First-principles data

PBEsol on r²SCAN geometries predicts that Na_Ni in a-Ni₅₀Ta₅₀ (arithmetic mean over sites) (remark: not checked against measurements; a learned potential made the glass; only 1 site gave a value; sites were chosen for an easy hop of the host's atom) has a binding energy to a neighbouring Ni vacancy (positive if they attract) of 0.03 eV.

r2SCAN predicts that K_Ni in a-Ni₅₀Ta₅₀ (arithmetic mean over sites) (remark: not checked against measurements; a learned potential made the glass; some hops differ from the host atom's; only 1 site gave a value; sites were chosen for an easy hop of the host's atom) has a binding energy to a neighbouring Ni vacancy (positive if they attract) of 0.19 eV.